| crystal | space group | functional | EFG tensor eigenvalue V_zz for Au [×10²¹ V/m²] | η of the EFG at Au | Au quadrupolar coupling magnitude [MHz] | Au NQR frequency ν_NQR (highest line) [MHz] |
|---|---|---|---|---|---|---|
| NiCu2Au4 | I4/mmm | DFT (r2SCAN) | 16.3 | 0.14 | 216 | 108 |